Ba2Pd7ZnP3 (I-4m2); r²SCAN; main component Vzz of the EFG tensor at Ba 8.15 ×10²¹ V/m²; EFG asymmetry parameter η at the Ba site 0.08; Ba quadrupolar coupling constant CQ (absolute value) 46.5 MHz; highest Ba NQR frequency 23.3 MHz; main component Vzz of the EFG tensor at Zn 0.17 ×10²¹ V/m²; EFG asymmetry parameter η at the Zn site 0.00
Ta5VIr2 (P-4m2); r²SCAN; main component Vzz of the EFG tensor at V -1.61 ×10²¹ V/m²; EFG asymmetry parameter η at the V site 0.00; V quadrupolar coupling constant CQ (absolute value) 2.03 MHz; highest V NQR frequency 0.434 MHz
YAsSe (Pnma); r²SCAN; main component Vzz of the EFG tensor at Y 2.60 ×10²¹ V/m²; EFG asymmetry parameter η at the Y site 0.27; main component Vzz of the EFG tensor at As -31.6 ×10²¹ V/m²; EFG asymmetry parameter η at the As site 0.21; As quadrupolar coupling constant CQ (absolute value) 238 MHz; highest As NQR frequency 120 MHz
Y2W3Si4 (P21/c); r²SCAN; main component Vzz of the EFG tensor at Y 3.26 ×10²¹ V/m²; EFG asymmetry parameter η at the Y site 0.55
Mo3SCl7 (P3m1); r²SCAN+U+rVV10; main component Vzz of the EFG tensor at Mo 1.34 ×10²¹ V/m²; EFG asymmetry parameter η at the Mo site 0.52; Mo quadrupolar coupling constant CQ (absolute value) 0.711 MHz; highest Mo NQR frequency 0.204 MHz; main component Vzz of the EFG tensor at S -4.08 ×10²¹ V/m²; EFG asymmetry parameter η at the S site 0.14
CaLaCuTeSe2 (Cmcm); r²SCAN+rVV10; main component Vzz of the EFG tensor at Te -13.6 ×10²¹ V/m²; EFG asymmetry parameter η at the Te site 0.24; main component Vzz of the EFG tensor at Se 10.3 ×10²¹ V/m²; EFG asymmetry parameter η at the Se site 0.12
Ca2AsP (P-6m2); r²SCAN+rVV10; main component Vzz of the EFG tensor at As 34.3 ×10²¹ V/m²; EFG asymmetry parameter η at the As site 0.00; As quadrupolar coupling constant CQ (absolute value) 258 MHz; highest As NQR frequency 129 MHz; main component Vzz of the EFG tensor at P 13.0 ×10²¹ V/m²; EFG asymmetry parameter η at the P site 0.00
BaIrIn2 (Cmcm); r²SCAN; main component Vzz of the EFG tensor at Ba 10.0 ×10²¹ V/m²; EFG asymmetry parameter η at the Ba site 0.87; Ba quadrupolar coupling constant CQ (absolute value) 57.1 MHz; highest Ba NQR frequency 31.9 MHz; main component Vzz of the EFG tensor at In 11.3 ×10²¹ V/m²; EFG asymmetry parameter η at the In site 0.01
AgZnScCl6 (P-31c); r²SCAN; main component Vzz of the EFG tensor at Ag -1.01 ×10²¹ V/m²; EFG asymmetry parameter η at the Ag site 0.00; main component Vzz of the EFG tensor at Zn 0.018 ×10²¹ V/m²; EFG asymmetry parameter η at the Zn site 0.00; Zn quadrupolar coupling constant CQ (absolute value) 0.053 MHz; highest Zn NQR frequency 0.016 MHz
K5HF4 (R-3m); r²SCAN; main component Vzz of the EFG tensor at H 0.021 ×10²¹ V/m²; EFG asymmetry parameter η at the H site 0.00; H quadrupolar coupling constant CQ (absolute value) 0.0015 MHz; highest H NQR frequency 0.0011 MHz
Ta3Mn2Rh (P4/mmm); r²SCAN; main component Vzz of the EFG tensor at Mn 0.49 ×10²¹ V/m²; EFG asymmetry parameter η at the Mn site 0.00; Mn quadrupolar coupling constant CQ (absolute value) 3.93 MHz; highest Mn NQR frequency 1.18 MHz; main component Vzz of the EFG tensor at Rh -2.85 ×10²¹ V/m²; EFG asymmetry parameter η at the Rh site 0.00
C26H34I2N6Ni (P-1); r²SCAN+rVV10; main component Vzz of the EFG tensor at Ni -11.4 ×10²¹ V/m²; EFG asymmetry parameter η at the Ni site 0.92; Ni quadrupolar coupling constant CQ (absolute value) 44.8 MHz; highest Ni NQR frequency 25.3 MHz; main component Vzz of the EFG tensor at I 49.8 ×10²¹ V/m²; EFG asymmetry parameter η at the I site 0.25